Compound	Symmetry	Theory	Energy of mixing from In4AlP4Sb and Ga4AlP4Sb in the R3m structure [meV/atom]
InGa3AlP4Sb	Pm	r²SCAN	-1.389